Calculated properties

Formula  Space group  Case  Method  Remark  Result
m-hafnia  -  molybdenum replacing hafnium, total magnetic moment 1 μB for q = -3 and 0 μB for q = -4, metastable configuration at q = -3  DD-r2SCAN  one charge is never the lowest (negative U)  mass-weighted displacement ΔQ between the charge states (-3/-4) 3.09 amu^½ Å; largest displacement of an atom between the charge states (-3/-4) 0.22 Å
β-Si3N4  P63/m  interstitial H next to interstitial O, net spin 1 μB at charge -2 and 0 μB at charge -3, in a metastable form at charge -2  DFT-HSE06  one charge is never the lowest (negative U); the pair isn't bound at some charges  mass-weighted displacement ΔQ between the charge states (-2/-3) 1.71 amu^½ Å; largest displacement of an atom between the charge states (-2/-3) 0.35 Å
alpha-quartz silica  -  scandium replacing silicon, net magnetization 1 μB (q = 0), 0 μB (q = -1)  DD-r2SCAN  -  mass-weighted displacement ΔQ between the charge states (0/-1) 2.71 amu^½ Å; largest displacement of an atom between the charge states (0/-1) 0.24 Å
4H-SiC  P63mc  Nb on Si's site, on the quasi-cubic site of Si, net spin 1 μB at charge 0 and 2 μB at charge -1  DFT-HSE06  -  mass-weighted displacement ΔQ between the charge states (0/-1) 1.43 amu^½ Å; largest displacement of an atom between the charge states (0/-1) 0.13 Å
diamond cubic silicon  Fd-3m  defect pair of an interstitial hydrogen atom and a substitutional palladium dopant, net magnetization 1 μB (q = 0), 0 μB (q = -1)  DD-r2SCAN  the spin is unsure  mass-weighted displacement ΔQ between the charge states (0/-1) 2.68 amu^½ Å; largest displacement of an atom between the charge states (0/-1) 0.76 Å